Simulation summary

formula; space group; system; theory; remark; result
gaseous [Mg(SiH3)2]2; -; -; PBE0-D3(BJ); -; "shortest Mg-Si distance (centre to ligand) 2.568 Å; longest Mg-Si distance (centre to ligand) 2.773 Å; intrinsic atomic orbital charge on the central Mg 1.30 e; Bader charge on the central Mg 1.51 e; distance between the two central atoms 4.208 Å"
InGaZnO4 (amorphous); -; 24 Ga atoms, quenched, defect-free, sample ID 5; DFT (r2SCAN); "such values missed their lab check; a learned potential made the glass"; "mean size of the quadrupole coupling C_Q of ⁷¹Ga (over all) 16.6 MHz; mean size of the quadrupole coupling C_Q of ⁷¹Ga (over the 18 bonded to 4 O) 16.4 MHz; mean size of the quadrupole coupling C_Q of ⁷¹Ga (over the 5 bonded to 5 O) 18.9 MHz"
Pt; Fm-3m; type-B ledge (close-packed, with a triangular microfacet as its riser) on the (111)-oriented surface, no reconstruction, monolayer-high, from the (775) vicinal surface with 15.2 Å wide terraces; RPBE on rescaled PBEsol geometries; such dipoles came out smaller than the few measured ones; step dipole moment per period (positive if it lowers the work function) 0.175 D
diamond cubic Si; Fd-3m; Au on Si's site next to interstitial C, charge 0, spin 3/2, about Cs symmetry, nucleus: Si with 4 Si at 2.32 to 2.36 Å, 3.31 Å from the atom with the most spin, mean of 2 alike; PBEsol on HSE06 geometries; "a state with opposed spins is lower; the ground state is unsure; not a gapped ground state in this method; the isotropic part lacks core polarization"; "isotropic ²⁹Si hyperfine coupling a -22.1 MHz; axial ²⁹Si hyperfine coupling b (A∥ = a + 2b) -1.77 MHz"
gas-phase reaction Al(N(CH3)2)2(iPr-amd) → AlH(N(CH3)2)(iPr-amd) + CH3NCH2; -; iPr-amd: N,N'-diisopropylacetamidinate; ωB97M-V//PBE0-D3(BJ); not checked against measurements; reaction enthalpy at 298 K 167.2 kJ/mol
gaseous Ta(NH2)3; -; name: triamidotantalum; ωB97M-V without VV10//ωB97X-D3(BJ); not checked against measurements; mean static electronic polarizability 13.5 Å³
amorphous phase of SiO2; -; reaction Si-O + NH3 → Si-NH2 + H-O of one molecule with one Si-O bond, attack at Si 4-fold coordinated by O, leaving O 2-fold coordinated by Si with a 157° bond angle, one 1.65 Å bond chosen for low TS and product energies; r²SCAN on r²SCAN+rVV10 geometries; "the same calculation in r2SCAN+rVV10 missed its lab check on reaction energies; a learned potential made the glass"; reaction energy (from the free gas and the empty glass, negative if favourable) -0.06 eV
gas-phase abstraction Ir(EtCp)(cod) + CH3 → Ir(cyclo[C(CH2CH2)CHCHCHCH])(cod) + CH4; -; cod: 1,5-cyclooctadiene; ωB97M-V//ωB97X-D3(BJ); -; "Eckart tunneling factor at the highest transition state (100 °C) 15; Eckart tunneling factor at the highest transition state (200 °C) 4.6; Eckart tunneling factor at the highest transition state (300 °C) 2.7; Eckart tunneling factor at the highest transition state (400 °C) 2.1"